Compound & Space group & Theory & E_f [eV per atom] \\
\hline
trigonal HgPb2Te3 & P-3m1, #164 & PET-OMAD-S (machine-learned potential) & -0.25 \\
cubic BiK2Cs & Fm-3m, #225 & GGA-PBEsol & -0.39 \\